Calculated properties

rev-vdW-DF2 predicts that splitting of chemisorbed CH3CH(CH3)CH3 into adsorbed CH3CH(CH2)CH3 and a hydrogen adatom on Al-terminated θ-CuAl2(001) (remark: this method missed its lab check) has an activation energy from the adsorbed reactant of 1.46 eV and an ETS relative to the gas-phase reactant of 1.11 eV.
PBE0-D3(BJ) on r2SCAN+rVV10 geometries gives the reaction Si-N + HF → Si-F + H-N of one molecule with one Si-N bond in H-containing amorphous SiOCN (11 at.% H, simulated as Si40O40N18C10H14) (at one 1.73 Å bond between the attacked Si (bonded to 2 O, 1 N, 1 C) and the leaving N (bonded to 3 Si, at 107° and 135° to the bond), selected for its low transition state) (remark: the glass is a bond-switching model; the attacked bond doesn't fully break) a computed Eg(Γ) of the product cell of 6.64 eV.
rev-vdW-DF2 predicts that an ordered monolayer of the sulfonic acid C8H18O3S (R-SO3H → RSO3* + ½ H2, R = octyl) on unmodified molybdenum (110) (3.58 × 10¹⁴ molecules/cm², 1 per cell) (remark: not checked against measurements) has a grafting energy per molecule from the vapour onto the ungrafted surface (favourable when negative) of -3.03 eV, a reaction energy per unit area relative to the uncoated surface and gas-phase molecules (negative = favorable) of -10.8 eV/nm² and a φ (uncoated substrate) of 4.86 eV.
DD-RSH-CAM predicts that the carbon interstitial in c-boron monophosphide (remark: a lower state may be missing; this method missed its lab check) has a (+/0) defect level above the top of the valence band of 0.98 eV, a (+/0) defect level below the bottom of the conduction band of 0.98 eV, a (0/-) defect level above the top of the valence band of 1.59 eV and a (0/-) defect level below the bottom of the conduction band of 0.36 eV.